4H-SiC, ($\mathrm{F_{C}}$–$\mathrm{Mg_{Si}}$) defect complex, 4H polytype, charge +1, Cs symmetry, atom: the defect's Mg, with 3 C and 1 F as neighbours by r2SCAN (remark: may depend on the cell's size and k-points) => single-atom (Einstein) wavenumber (stiffest axis, with all other atoms held) 427 cm-1, single-atom (Einstein) wavenumber (middle axis, with all other atoms held) 406 cm-1, single-atom (Einstein) wavenumber (softest axis, with all other atoms held) 315 cm-1